First-principles data

Q: What does r²SCAN give for cubic ordered In0.75Ga0.25As (Pm-3m)?
A: The volume is 22.1 Å³/atom.